Calculated properties

breakdown of P2 already adsorbed on mixed aluminum/scandium-terminated Al3Sc(111) into 2 adsorbed phosphorus atoms | rev-vdW-DF2 (remark: this method missed its lab check) | Ea from the adsorbed reactant: 0.43 eV
CH2NCCH on the (10-11) surface of ruthenium | detailed balance with unit sticking on r2SCAN+rVV10//rev-vdW-DF2 (remark: the same calculation in rev-vdW-DF2 missed its lab check on binding energies) | log10 k_des(200 °C) in s⁻¹: -33.7 | log10 k_des(300 °C) in s⁻¹: -24.5 | log10 k_des(400 °C) in s⁻¹: -18.0
amorphous In-Ga mixed oxide with a molar In-to-Ga ratio of 2:1, O atom (bonded to 3 In and 1 Ga; 3.08 Å from the defect) at interstitial H (charge +1; as a hydroxyl; nearest metals Ga at 2.4 Å, In at 2.7 Å, Ga at 2.8 Å, Ga at 3.0 Å and In at 3.2 Å) | r2SCAN (remark: not checked against measurements; a learned potential made the glass; without the cell's charged background, about 0.2 eV higher per unit of positive charge; with the core hole its sign may differ) | initial-state ΔBE(O 1s) vs. the O mean in the defect-free film: 0.21 eV | initial-state O 1s core-level shift (CLS) from the same atom's binding energy in the pristine structure: -0.05 eV
hydrogen-free silicon oxycarbide glass with 9 atomic percent carbon (simulated as Si42C10O64), reaction Si-O + H2 → Si-H + H-O of one molecule with one Si-O bond, one bond selected for low ETS, r = 1.7 Å, θ(Si–O–Si) = 125°, nearest neighbors of attacked Si: 3 O and 1 C, of leaving O: 2 Si | r2SCAN on r2SCAN+rVV10 geometries (remark: not checked against measurements; the glass is a bond-switching model) | relative energy ΔE of the reactant complex (free gas + empty glass = 0): -0.04 eV
gaseous ZnEt2(OH2), name: aquadiethylzinc | ωB97M-V without VV10//ωB97X-D3(BJ) | dipole moment μ: 2.55 D
amorphous Ga2O3, Ga atom (neighbours O at 1.83, 1.88, 1.91, 1.92 and 2.09 Å; nearest metal Ga at 2.80 Å; 4.61 Å from the defect) at an O vacancy (charge +1; the missing O was bonded to 3 Ga; nearest metals Ga at 1.9 Å, Ga at 2.3 Å, Ga at 2.5 Å, Ga at 2.7 Å and Ga at 2.9 Å) | HSE06 on r2SCAN geometries (remark: not checked against measurements; a learned potential made the glass; the structure isn't a minimum in HSE06; this method's Ga and In couplings were 30 to 70% too small in two measured radicals; the isotropic part lacks core polarization; this form is never the stable one in HSE06) | isotropic component of the ⁶⁹Ga hyperfine coupling tensor: 109 MHz | principal ⁶⁹Ga hyperfine coupling constant of smallest magnitude: 104 MHz | ⁶⁹Ga hyperfine principal value (intermediate in magnitude): 105 MHz | gallium-69 principal hyperfine parameter A of largest magnitude: 117 MHz
added Li atom in a-La2Si2O7, net charge +1, mean of the cells | HSE06 on r2SCAN geometries (remark: not checked against measurements; a learned potential made the glass) | migration barrier over 10 Å from the lowest-energy site: 1.38 eV
the gas-phase reaction MoO2F → MoOF + O | RPBE//PBE0-D3(BJ) (remark: not checked against measurements) | heat of reaction, ΔH, at 298 K: 640.7 kJ mol⁻¹
β-trisilicon tetranitride (P6_3/m, No. 176), As atom occupying a N lattice site, N site in a shell of 3 Si, mean radius 1.74 Å, charge states -3 and -4 with net moments of 1 μB and 0 μB respectively | DD-r2SCAN + one-dimensional multiphonon theory with HSE06 coupling (remark: it has rearranged away from the named sites; one charge is never the lowest (negative U); an unsure charge correction; the repulsion is overstated; such values missed their lab check badly, and real capture can be far faster) | direct non-radiative multiphonon capture cross-section for electrons at 300 K, defect initially in charge state -3: 3.3e-21 cm²
non-crystalline In–Ga–Zn oxide with [In]:[Ga]:[Zn] = 2:3:1, O atom (bonded to 2 Ga and 1 Zn; 3.41 Å from the defect) at an O vacancy (charge +2; the missing O was bonded to 1 In, 2 Ga and 1 Zn; nearest metals Ga at 1.9 Å, Ga at 2.2 Å, Zn at 2.3 Å, In at 2.7 Å and Ga at 3.0 Å) | LAK on r2SCAN geometries (remark: such values missed their lab check; a learned potential made the glass) | ¹⁷O NMR quadrupolar coupling parameter C_Q: 4.19 MHz
antipolar orthorhombic (Pbca) HfO2 with Al on 12.5% of the cation sites and compensating vacancies on 3.12% of the O sites, with the dopants filling adjacent cation planes in turn, normal to the polar phase's c axis, Hf28Al4O62 cell at its equilibrium lattice parameters | r2SCAN (remark: not checked against measurements) | relative energy with respect to the ferroelectric Pca2_1 phase: 20.2 meV per formula unit
thermal ALD of iridium films on Ir(111) from IrCl(CO)3, with N2O as the second reactant, doses: 10 Pa for 2 s then 100 Pa for 10 s, with 5 s purges | a mean-field microkinetic model on rev-vdW-DF2 (worse than guessing on published processes) (remark: this model missed its lab check; the model has no sink for the precursor's carbon, so any that stays limits growth; no growth of Ir; that may be false, as this functional puts deposition too far uphill; not yet steady) | net growth per cycle of iridium at a deposition temperature of 100 °C: 0.00 atoms/nm²